Computed values

1. orthorhombic ordered W0.5Mo0.5O3 (Cmm2): DFT-PBE cell volume per atom 14 Å^3/atom
2. rhombohedral CGe2Pb (R3m), biaxially strained by +1.6% in the (11-20) plane: DFT-PBEsol cell volume per atom 21 Å^3/atom